Calculated properties

formula	space group	case	method	remark	result
CsO4Br(001) slab	I41/amd, tetragonal	18.5 Å film	HSE	-	ionization energy 8.55 eV
Ca3V2O8	C2/m, monoclinic	Nb dopant on a vanadium site (Nb_V), 1 in 8	r²SCAN	-	substitution energy -0.17 eV
Sc2ZnAl2	P4/mbm, tetragonal	Ga dopant on an Al site (GaAl), 1 in 16	PET-MAD-S 1.6 (machine-learned potential)	-	substitution energy -0.46 eV
Ta2MoSi2(100) slab	P4/mbm, tetragonal	9.8 Å film	HSE03	doubtful: it includes the strain energy of another functional's geometry	specific surface energy 2.58 J m-2
Ba4Ag2Ga	R-3m, rhombohedral	neutral antisite Ag on the Ga sublattice (AgGa), 28-atom cell	r2SCAN+SOC	-	electronic density of states near the Fermi level (within about 0.4 eV) 0.774 states/eV per atom
WMoTe4	Cmm2, orthorhombic	nanosheet, 3 layers	rVV10	-	ionization energy 4.90 eV
FeRhS4	P21/c, monoclinic	neutral antisite S on the Rh sublattice (SRh), 24-atom cell	r²SCAN	-	electronic density of states near the Fermi level (within about 0.4 eV) 0.617 states/eV per atom
Rb(001) slab	I4/mmm, tetragonal	21.3 Å film	HSE	-	electronic density of states near the Fermi level (within about 0.2 eV) 0.882 states/eV per atom
Al5As4Sb	Cm, monoclinic	Ge dopant on an As site (GeAs) (site 2 of 2), 1 in 12	GGA-PBEsol	-	calculated widest gap in the density of states around E_F 0.894 eV; calculated HOMO-LUMO gap 0.000 eV
Hf3ZrRh2(110) slab	P4/mmm, tetragonal	6.9 Å film	HSE	-	calculated band gap 0.00 eV
In2B2As3Sb(010) slab	Cm, monoclinic	7.4 Å film	r²SCAN	-	specific surface energy 0.33 J m-2
Ba3YSb2O9	P-3m1	neutral Ba vacancy (site 1 of 2), 30-atom cell	r²SCAN	-	average outward displacement of the defect's nearest neighbors 0.032 Å; greatest distance moved by any host atom 0.168 Å
RbKNaSb(110) slab	F-43m, cubic	5.8 Å film	PET-OMat-S (machine-learned potential)	-	specific surface energy 0.12 J m-2
Sc2Se3	P21/m, monoclinic	-	HSE	-	mean atomic volume 24.8 Å^3/atom
Zr3Ti2S10	C2/m, monoclinic	nanosheet, 1 layer	rVV10	-	average electron effective mass 0.75 m_e
TiCoAl	Cmcm	(110) surface, 10.9 Å film	HSE	-	work function φ 3.46 eV
HfTiSnS6	R3, rhombohedral	nanosheet, 1 layer	LDA	doubtful	electron affinity χ 6.24 eV
MgPdF6	R-3, rhombohedral	-	HSE	doubtful: it includes the strain energy of another functional's geometry	enthalpy of formation -2.23 eV per atom
Ag2In3Bi	Fmm2	neutral Bi-on-In antisite (next to 4 Ag, 3 Bi and 8 In), 36-atom cell, from the pure elements	GGA-PBEsol	-	defect formation enthalpy ΔH_f 0.27 eV
SrPdMnGe2	I-4m2	neutral Pd vacancy, 25-atom cell	PBEsol+DMFT	-	maximum dynamically screened moment of a d shell in the paramagnetic state 3.347 Bohr magnetons; highest instantaneous on-site magnetic moment of the d electrons 3.536 Bohr magnetons
Co2Zr2TiGe4	Cm, monoclinic	-	GGA-PBEsol	-	electronic density of states near the Fermi level (within about 0.4 eV) 0.644 states/eV per atom; enthalpy of mixing ΔH_mix from the C2/m end members Co2Ti3Ge4 and Co2Zr3Ge4 -9.371 meV/atom
Sr2CoGe2O7	P-421m	neutral Co-on-Sr antisite, 48-atom cell	optPBE-vdW	-	net spin magnetisation per cell 15 Bohr magnetons; maximum site-projected spin moment 2.574 Bohr magnetons
Ti2MoMn3	P4/mmm, tetragonal	-	r²SCAN	-	transverse elastic wave velocity in the polycrystal 3.676 km/s; θ_D from elastic constants 516.5 K
MnCrGa	Fmm2, orthorhombic	-	TASK	-	electronic density of states near the Fermi level (within about 0.4 eV) 0.646 states/eV per atom